Computed values

When LiZnF3 (space group Pm-3m) is calculated with GW (G0W0@LDA), the calculated Eg (direct) is 3.076 eV.

We ran PBE0@PBE on Cd2ZnCl6 (space group P-3m1) (+3% uniaxial strain along [11-20]) and found that its calculated Eg (direct) is 5.696 eV.